formula, space group, case, functional, remark, result
Mo2S7SeSn2, "P3m1, No. 156", at a pressure of 1 GPa, LDA, "doubtful: the average over energy may be far from the value at the Fermi level itself, and can even change the other way", DOS within ~0.4 eV of EF 0.386 states/eV per atom
CCrN2V2, "Fmmm, No. 69", "(001) biaxial strain, ε = -1%", BEEF-vdW, -, DOS within ~0.4 eV of EF 0.720 states/eV per atom; largest local magnetic moment (spin contribution) 1.422 μB
TaWMo2S8, P3m1, -, r2SCAN, -, DOS within ~0.4 eV of EF 0.177 states/eV per atom
Ca4Co3Ir3Pb2, "R-3m, No. 166", "+3% (0001) biaxial strain, out-of-plane dimension fixed", TASK, -, DOS within ~0.4 eV of EF 0.657 states/eV per atom; spin polarisation of the electronic states near the Fermi level -31.63 %; largest local magnetic moment (spin contribution) 1.979 μB
O7Sc2Sr3, "I4/mmm, No. 139", "(001) biaxial strain, ε = -0.75%", r2SCAN, -, DOS within ~0.4 eV of EF 0.910 states/eV per atom; E_strain 1.421 meV atom⁻¹; average in-plane stress (tensile positive) -1.885 GPa
CoPd4In3, P2/m, -0.8% biaxial strain in the (001) plane, PBEsol, -, DOS within ~0.4 eV of EF 0.638 states/eV per atom; largest local magnetic moment (spin contribution) 1.257 μB; E_strain 0.924 meV atom⁻¹; average in-plane stress (tensile positive) -1.196 GPa
CuMnZr2, "Immm, No. 71", "+3% (001) biaxial strain, out-of-plane dimension fixed", optB88-vdW, -, DOS within ~0.4 eV of EF 0.963 states/eV per atom
NbSn2Te8W, "Pmm2, No. 25", -, rev-vdW-DF2, -, DOS within ~0.4 eV of EF 0.615 states/eV per atom
LiZrCoPb, P4/nmm, -, HSE12, -, DOS within ~0.4 eV of EF 0.273 states/eV per atom
FeIn3Mn2, "P4/mmm, No. 123", -, r2SCAN, -, DOS within ~0.4 eV of EF 0.491 states/eV per atom; spin polarisation of the electronic states near the Fermi level -19.15 %; largest local magnetic moment (spin contribution) 3.408 μB
S4Se4TiZr3, "P3m1, No. 156", at a pressure of 1 GPa, rev-vdW-DF2, -, DOS within ~0.4 eV of EF 0.269 states/eV per atom
AgAu9In2, "I4/mmm, No. 139", "I4/mmm-type order, 67% pairs of dissimilar atoms", vdW-DF2, -, DOS within ~0.4 eV of EF 0.325 states/eV per atom
CdCo4Mg6Si4Zn, "Cm, No. 8", with the lattice vectors of Mg6Ir4ZnCdSi4, LDA, -, DOS within ~0.4 eV of EF 0.499 states/eV per atom
GaMn6Si5Zr, "P-6m2, No. 187", -, HSE12s, -, DOS within ~0.4 eV of EF 0.291 states/eV per atom; spin polarisation of the electronic states near the Fermi level -24.12 %; largest local magnetic moment (spin contribution) 4.141 μB
AlBPSb, "P-4m2, No. 115", -, TASK, -, DOS within ~0.4 eV of EF 0.091 states/eV per atom
GdO12Ti4Y3, "Pm, No. 6", -, PBEsol, not the ground state, DOS within ~0.4 eV of EF 0.578 states/eV per atom; spin polarisation of the electronic states near the Fermi level 11.26 %; largest local magnetic moment (spin contribution) 6.758 μB